Within HSE06, C on O's site next to Sc on Hf's site in monoclinic HfO2 [P21/c] (charge +2, spin 1/2, on the O site with 3 Hf at a mean 2.08 Å, about C1 symmetry, nucleus: O with 1 C at 1.37 Å, 1 Hf at 2.17 Å and 1 Sc at 2.24 Å, 1.37 Å from the atom with the most spin) is found to have an isotropic ¹⁷O hyperfine constant A<sub>iso</sub> of -14.4 MHz, an A<sub>dip</sub>(¹⁷O) (A∥ = A<sub>iso</sub> + 2A_dip) of -21.7 MHz, a ¹⁷O quadrupole coupling constant of -7.49 MHz, an EFG asymmetry parameter η of 0.56, a spin-up minus spin-down electron count in the atom's Voronoi cell of 0.123 electrons and a net s-electron spin within the atom's projector augmented-wave sphere of 0.002 electrons.